Task: estimate the GGA-PBEsol result for CsAgTe (P6̄m2).
Answer: Debye temperature Θ_D from the average sound velocity 162.0 K

Task: estimate the GGA-PBEsol result for Zn2AgGa (P4/mmm).
Answer: E_form 0.01 eV per atom

Task: estimate the HSE result for LiSbTe2 (R-3m).
Answer: computed electronic band gap 1.14 eV

Q: What does r²SCAN give for MgY₂Cu (P4/mmm) (constrained to the MgY₂Ag lattice) (remark: doubtful)?
A: The ρ(300 K) is 50.1 uOhm cm.